| Compound | Symmetry | System | Method | Remark | Result |
|---|---|---|---|---|---|
| AlCl2(OSiH3) → AlCl2 + SiH3O (gas phase) | - | - | r²SCAN-D4//ωB97X-D3(BJ) | not checked against measurements | bond dissociation energy at 0 K 5.41 eV |
| amorphous gallium zinc oxide with an atomic Ga:Zn ratio of 5:1 | - | Ga atom (neighbours O at 1.83, 1.85 and 1.92 Å; nearest metal Ga at 2.79 Å; 1.84 Å from the defect) with the most spin in its sphere at an O vacancy holding one H (charge 0; as H on metal; the missing O was bonded to 2 Ga and 1 Zn; nearest metals Ga at 1.6 Å, Ga at 1.8 Å, Zn at 2.2 Å, Ga at 2.9 Å and Ga at 3.1 Å) | HSE06 on r²SCAN geometries | a learned potential made the glass; it may ionize in a larger cell; this form is never the stable one in HSE06 | net s spin on the atom (in its PAW sphere) 0.158 electrons; net p spin on the atom (in its PAW sphere) 0.115 electrons; net d spin on the atom (in its PAW sphere) 0.009 electrons |
| the reaction TiI* → Ti* + I* on Si-terminated C49-TiSi2(021) (axes a < c < b) | - | - | rev-vdW-DF2 | the surface itself rearranges | Ti-I distance in the transition state (breaking bond) 3.01 Å; magnitude of the transition state's imaginary frequency (rigid slab) 9 cm-1; net Bader charge on the adsorbate in the transition state 0.51 e; zero-point correction to the forward barrier -0.01 eV |
| a-In–Ga–Zn–O with cation ratio In:Ga:Zn = 1:3:6 | - | O atom (neighbours Ga at 1.84 Å (which has 4 O), Zn at 1.89 Å (3 O), In at 2.06 Å (5 O); 2.56 Å from the defect) at an O vacancy (charge +2; the missing O was bonded to 1 In and 3 Zn; nearest metals Zn at 2.2 Å, In at 2.4 Å, Zn at 2.8 Å, Ga at 3.0 Å and Zn at 3.0 Å), 1 eV broadening, energy scale calibrated to ZnO's measured peak | LAK with a full core hole on r²SCAN geometries | not checked against measurements; a learned potential made the glass | peak cross-section of the O K-edge absorption (1st of 3 peaks) 1.15 Mb; peak cross-section of the O K-edge absorption (2nd of 3 peaks) 0.77 Mb; peak cross-section of the O K-edge absorption (3rd of 3 peaks) 0.48 Mb |
| unimolecular decomposition of the free NiCl2(NH3) cation to Cl + NiCl(NH3)⁺ | - | - | ωB97M-V//ωB97X-D3(BJ) | not checked against measurements; a ground state's spin is unsure; spin-contaminated; an electronic state is unsure | dissociation energy at 0 K 1.23 eV |
| the first transition state in the aqueous cleavage of the Si-N bond of SiF3-N(SiH3)2 (a cluster model of silicon nitride) by water (helped by H3PO4) | - | 3 further explicit waters, etchant at 1 mol/L, associative path; at this point: Si-O forms | ωB97M-V/SMD//B3LYP-D4 | - | Si-N Wiberg bond order (bond to the leaving group) 0.79; intrinsic atomic orbital charge on the central Si 2.02 e; intrinsic atomic orbital charge on the leaving N -1.35 e; Si-O Wiberg bond order (forming bond) 0.19 |
| Si(NH2)F2-NH2 + H3O⁺ acid hydrolysis reaction in water (Si–N cleavage, silicon nitride cluster model) | - | 3 further explicit waters, etchant at 1 mol/L, associative path | LC-ωPBE-D3(BJ)/SMD//B3LYP-D4 | this method missed its lab check | Gibbs energy of the fourth transition state relative to the separated reactants (Si-O forms, 25 °C) -46.1 kJ/mol; Gibbs energy of the fifth intermediate relative to the separated reactants (adduct, 25 °C) -79.8 kJ/mol; Gibbs energy of the fifth transition state relative to the separated reactants (Si-N breaks and H transfer, 25 °C) -15.0 kJ/mol; Gibbs energy of the product complex relative to the separated reactants (25 °C) -112.8 kJ/mol |
| pristine W(110) | - | surface W atom (bonded to H and 10 W; level with the adsorbate-free surface's top heavy atom) beside intact adsorbed acetone, coverage 0.88 per nm² | r²SCAN on r²SCAN+rVV10 geometries | - | Bader charge of W (ground state) 0.02 e; Bader charge of W (with the core hole, counting its charge) -0.54 e |
| zinc-blende GaP | - | Fe atom occupying a Ga lattice site (FeGa) | HSE06 hybrid DFT | - | distance from the Fe atom to its nearest neighbour, P (charge 0) 2.35 Å; displacement of the Fe atom from the lattice site (charge 0) 0.04 Å; distance from the Fe atom to its nearest neighbour, P (charge -1) 2.35 Å; displacement of the Fe atom from the lattice site (charge -1) 0.03 Å; distance from the Fe atom to its nearest neighbour, P (charge -2) 2.28 Å; displacement of the Fe atom from the lattice site (charge -2) 0.01 Å |
| clean Ge(001)-2x1, Si top layer | - | reaction SiH4(g) → SiH3* + H* (dissociative adsorption) at the two atoms of one dimer (bare Si and bare Si), 2.56 nm² cell | r²SCAN+rVV10 | - | length of the new Si-Si bond in the product 2.35 Å; length of the new H-Si bond in the product 1.49 Å |
| electron-impact ion-pair formation from gas-phase WI2 giving WI⁺ and I⁻ | - | - | CCSD(T)//ωB97X-D3(BJ) | not checked against measurements | thermochemical threshold energy at 0 K 7.75 eV |
| sinoite (Si2N2O) | - | defect pair of a C atom occupying a N lattice site and a vacant O site (CN–VO), charge 0, spin 1/2, about C1 symmetry, nucleus: Si with 2 N at 1.76 to 1.77 Å and 1 C at 1.84 Å, 1.84 Å from the atom with the most spin | DD-PBE0 on HSE06 geometries | - | net spin on the atom (in its Voronoi cell) 0.010 electrons |
| β-Si3N4(10-10) with 3.0 HCl/nm² adsorbed on the bare surface | - | reaction HCl(g) → HCl(surface, split or whole), 1.32 nm² cell | r²SCAN+rVV10 | not checked against measurements; a rebuilt layer, which a real surface needn't reach | mean reaction energy (from zero up to this coverage) -4.28 eV; mean reaction energy (from 2.3 per nm² up to this coverage) -3.91 eV |
| Zr + In system (two neutral atoms in free space) | - | lowest electronic state found, classical scattering by the repulsive part of the potential, by centre-of-mass energy | scalar-relativistic PBE0 | not checked against measurements | momentum-transfer cross section (at 100 eV) 5.24 Å²; momentum-transfer cross section (at 300 eV) 3.25 Å²; momentum-transfer cross section (at 1000 eV) 1.83 Å²; momentum-transfer cross section (at 3000 eV) 0.981 Å² |
| bare Ru(0001) | - | reaction [C6H17N2Si]* + CoCp(CO)2 → [C6H17N2Si]Co(C5H5)(CO)* + CO (CoCp(CO)2 = dicarbonyl(cyclopentadienyl)cobalt) at a full inhibitor layer of bis(dimethylamino)dimethylsilane (bound by SiMe2(NMe2)2 → SiC6H17N2* + ½ H2; 1.9 per nm²), 1.57 nm² cell | optB88-vdW//r²SCAN+rVV10 | not checked against measurements | reaction energy (from the separated reactants to the adsorbed products) 0.93 eV; reaction energy (from the separated reactants to the separated products) 1.28 eV |
| rutile cell of 8 TiO2 formula units with 2 Ti replaced with Al and 1 O atom removed | - | lowest arrangement found, (101) film at +2% biaxial strain, space group P1, the ideal rutile cell's axes | DFT (PBEsol) | not checked against measurements | lattice constant a 4.604 Å; lattice constant b 4.640 Å; lattice constant c 2.933 Å; volume per formula unit 31.30 Å³; largest deviation of a cell angle from 90° 2.1 degrees |
| (0001)-oriented α-quartz (SiO2) with 9.7 × 10¹⁴ geminal surface hydroxyls per cm² | - | etch step (*O)2SiF(OH) + HCl(g) → (*O)2SiClF + H2O(g) (HCl replacing OH), 1.44 nm² cell | HSE06-D3(BJ)//r²SCAN+rVV10 with a CCSD(T) cluster correction | r2SCAN+rVV10 missed its lab check on barriers | activation barrier (from the adsorbed state) 1.26 eV; transition-state energy (relative to the separated reactants) 1.02 eV; reverse barrier (from the adsorbed products) 0.83 eV; overall barrier (largest rise from any state to a later one, desorption included) 1.26 eV |
| bare cubic TaN(100), distorted | - | O atom (bonded to Ta of the surface; one of 2 alike) of reacted O2 (split into 2 × O (on Ta)), coverage 0.65 per nm² | r²SCAN on r²SCAN+rVV10 geometries | the thin slab distorts; the surface is metastable, as it has a lower form; other products may be lower | Bader charge of O (ground state) -0.94 e; Bader charge of O (with the core hole, counting its charge) -0.62 e; adsorbate's gain of Bader electrons with the core hole (which overstates the charge transfer) 0.69 |
| Gd-doped antipolar orthorhombic Pbca Hf0.5Zr0.5O2 with 6.25% Gd on the cation sites and 1.56% charge-compensating O vacancies on the O sites | - | clamped to the polar phase's (111) plane at 0% biaxial strain, in its own lowest orientation, one quasi-random Hf15Zr15Gd2O63 cell | r²SCAN+rVV10 | - | mean Bader charge of Gd 2.19 e; mean Bader charge of Hf 2.73 e; mean Bader charge of Zr 2.69 e; mean Bader charge of O -1.36 e |
| reaction Hf(HN(CH3)2)N* → HfN* + HN(CH3)2* on Hf/N-terminated HfN(100) | - | - | harmonic transition-state theory on optB88-vdW//rev-vdW-DF2 | the same calculation in rev-vdW-DF2 missed its lab check on barriers; the program warned about an electronic state | log10 of the forward rate constant in s⁻¹ (200 °C) 4.9; log10 of the forward rate constant in s⁻¹ (300 °C) 6.2; log10 of the forward rate constant in s⁻¹ (400 °C) 7.1; log10 of the backward rate constant in s⁻¹ (300 °C, per site at unit coverages) 7.0 |
| adsorbed Ti(CH3) on Al-terminated Al3Ti(110) | - | - | RPBE//rev-vdW-DF2 | the same calculation in rev-vdW-DF2 missed its lab check | formation energy (against Ti(s), CH4(g) and H2(g)) 0.97 eV |
| dissociation of adsorbed CH2OH into adsorbed CH2 and OH on the Si-terminated (112) surface of tetragonal MoSi2 | - | - | r²SCAN+rVV10//rev-vdW-DF2 | not checked against measurements | reaction energy (each species adsorbed separately) -1.56 eV |
| ordered Hf0.5Zr0.5O2 | Pc, #7 | Ga atom occupying a Hf lattice site (GaHf), polar orthorhombic phase, Hf and Zr in alternate (001) planes, charge -2, spin 1/2, about C1 symmetry, nucleus: Ga with 3 O at 1.96 to 2.12 Å, part of the defect and with the most spin | HSE06 hybrid DFT | this charge is never the stable one | quadrupole coupling eQVzz/h of ⁶⁹Ga 18.7 MHz; field-gradient asymmetry η 0.42; net spin on the atom (in its Voronoi cell) 0.495 electrons; net s spin on the atom (in its PAW sphere) 0.378 electrons; net p spin on the atom (in its PAW sphere) 0.073 electrons; net d spin on the atom (in its PAW sphere) -0.001 electrons |
| AlN(10-10) with Al-NH2 and N-H surface groups, one on each top Al and N atom | - | reaction N-H* + N-AlMeCl* → (N)2AlCl* + CH4 (later ligand exchange; following N-H* + AlMe2Cl → N-AlMeCl* + CH4; the grafted Al is bonded to one N and one NH2 of the surface), 0.93 nm² cell | ωB97M-V//r²SCAN+rVV10 | not checked against measurements; may be largely strain | reaction energy (to the separated products) 0.70 eV; reaction energy (to the adsorbed products, before desorption) 0.52 eV; desorption energy of the gaseous product 0.18 eV |
| ordered Ga0.125Al0.875N | Cm, #8 | Mo atom occupying a Ga lattice site (MoGa), an ordered alloy | r²SCAN with HSE06 band edges | such peaks were too low in GaN | emission peak if radiative (electron capture at charge +2) 2.86 eV |
| Rh1 Si1 | Pnma, #62 | atomic site-swapping disorder, long-range order parameter 0.90, where 1 is ordered and 0 random, atoms at rest, averaged over directions | PBEsol + Kubo-Greenwood | not checked against measurements; the host has few or slow carriers, so it may be off severalfold; a cell changed shape, which a film might not allow | residual resistivity 240 μΩ cm |
| 4H-SiC | - | W atom occupying a Si lattice site (WSi), 4H polytype, charge +1, spin 1/2, on the quasi-cubic site of Si, about Cs symmetry, nucleus: W with 4 C at 1.98 to 2.01 Å, part of the defect and with the most spin | HSE06 hybrid DFT | transition-metal guests' couplings missed their lab check; much of the isotropic part may be the PAW potential's error; the PAW potential made test molecules' isotropic parts too large; the orbital term is left out, and may be large; the isotropic part lacks core polarization; in a test radical the isotropic part was over 25% off the all-electron value | principal ¹⁸³W hyperfine value (smallest in size) -42.1 MHz; principal ¹⁸³W hyperfine value (middle in size) -107 MHz; principal ¹⁸³W hyperfine value (largest in size) -127 MHz |
| fully strained (unrelaxed in-plane) epitaxial Fe layer on Cu(110) | - | - | r²SCAN+rVV10 | - | biaxial misfit strain (positive if stretched) (against fcc (110) at the same volume per atom) -1.0 % |
| h-BN | - | Al atom occupying a B lattice site (AlB), at the measured lattice, charge 0, atom: N with 3 B at 1.50 Å and 1 Al at 2.09 Å, 2.1 Å from the defect | r²SCAN ΔSCF | such values missed their lab check | core-level N 1s binding-energy shift (relative to the perfect crystal) 1.31 eV; initial-state part of the N 1s shift (relative to the perfect crystal) 1.43 eV; final-state (screening) part of the N 1s shift (relative to the perfect crystal) -0.12 eV |
| wurtzite AlN with Sc on 25% of the cation sites, with the dopants confined to every second basal plane | - | stress-free, Al36Sc12N48 cell | r²SCAN+rVV10 | - | density 3.349 g/cm³; effective polar phonon frequency (perpendicular to c) 624 cm-1; effective polar phonon frequency (along c) 549 cm-1 |
| triply charged cation [Ga(NH3)6]³⁺ in water | - | octahedral, singlet | ωB97M-V/SMD//B3LYP-D4 with no outer waters | - | Wiberg bond order from Ga to ammonia 0.43 |
| Pd | Fm-3m, #225 | N–vacancy complex | PBEsol on rescaled r²SCAN geometries | not checked against measurements; run without spin, though r2SCAN would give the crystal moments | log10 of the vacancies per host atom needed to trap half of the N (100 °C) -5.8; log10 of the vacancies per host atom needed to trap half of the N (400 °C) -3.4; log10 of the vacancies per host atom needed to trap half of the N (800 °C) -2.4 |